First-principles data

rev-vdW-DF2 gives one Re atom on a free-standing trigonal-prismatic (1H) NbS2 monolayer missing one S atom from its upper face (remark: the same calculation in r2SCAN+rVV10 missed its lab check) an adsorption energy at the most stable site, relative to the isolated atom (positive = bound) of 5.93 eV, a transition-state energy relative to the isolated atom, for passage through the sheet of -4.18 eV, a most favorable site energy measured from bulk rhenium of 2.15 eV, a formation energy of the pass-through transition state, referenced to bulk Re of 3.90 eV, an energy relative to an adatom on the pristine sheet at its deepest site of 0.78 eV and an E_TS for penetration vs. adatom on the pristine sheet of 2.53 eV. r²SCAN predicts that the Pt_Ni–N_Ni pair (with N off-center) in nickel monosilicide (NiSi) (#62) (MnP-type lattice, 96-site supercell, 3.56 Å apart on sites 3.85 Å apart, with 1 host neighbour(s) in common, N next to 3 Si and 1 Ni) (remark: not checked against measurements; may include binding to the vacancy beside N) has a binding energy of the complex (positive if association is favoured) of 0.063 eV.